Calculated properties

cubic Co3 Fe1 Si2 Ti2 in Pn-3m, no. 224 by DFT (r2SCAN) => formation energy per atom -0.62 eV/atom
triclinic Pt1 S4 Sc2 in P-1, no. 2 by DFT (r2SCAN) => mass density 4.77 g/cm^3, cohesive energy of the solid 5.21 eV/atom